First-principles data

[Tersoff (force field)] wurtzite BeO [P63mc], +1.6% biaxial strain in the (10-10) plane: minimum optical phonon frequency ω_min at the Γ point (imaginary modes negative) = 396.2 cm^-1
[PET-OMat-S (machine-learned potential)] YbScSb4 [Amm2, orthorhombic]: minimum optical phonon frequency ω_min at the Γ point (imaginary modes negative) = 21.37 cm^-1
[r2SCAN] NaYAsBr [P4/mmm, tetragonal], biaxially strained by -3% in the (001) plane: minimum optical phonon frequency ω_min at the Γ point (imaginary modes negative) = 69.31 cm^-1
[PET-MAD-S 1.6 (machine-learned potential)] InGa2N2As [Imm2]: minimum optical phonon frequency ω_min at the Γ point (imaginary modes negative) = 72.89 cm^-1
[PET-MAD-S 1.6 (machine-learned potential)] ordered AlP0.75As0.25 [R3m, rhombohedral]: minimum optical phonon frequency ω_min at the Γ point (imaginary modes negative) = 71.45 cm^-1
[PBE] double perovskite barium ferromolybdate: minimum optical phonon frequency ω_min at the Γ point (imaginary modes negative) = 114.2 cm^-1
[PBEsol] CdH2O2, sheet: minimum optical phonon frequency ω_min at the Γ point (imaginary modes negative) = 216.9 cm^-1
[PBEsol] GeC3O8 [C2]: minimum optical phonon frequency ω_min at the Γ point (imaginary modes negative) = 143.8 cm^-1, average high-frequency dielectric constant = 3.356, long-wavelength index of refraction (isotropic average) = 1.832
[PBE] lonsdaleite germanium: minimum optical phonon frequency ω_min at the Γ point (imaginary modes negative) = 53.17 cm^-1
[SevenNet-l3i5 (machine-learned potential)] In2GaAlSe6 [R3, rhombohedral]: minimum optical phonon frequency ω_min at the Γ point (imaginary modes negative) = 36.07 cm^-1
[PBE] B2 AlNi [Pm-3m], +4.5% biaxial strain in the (111) plane, other dimensions held: minimum optical phonon frequency ω_min at the Γ point (imaginary modes negative) = 218.9 cm^-1
[PBEsol] SrHF [F-43m], on the lattice of BaHF: minimum optical phonon frequency ω_min at the Γ point (imaginary modes negative) = 109.5 cm^-1, average high-frequency dielectric constant = 2.687, long-wavelength index of refraction (isotropic average) = 1.639, linear birefringence (e-ray index minus o-ray index) = 0.000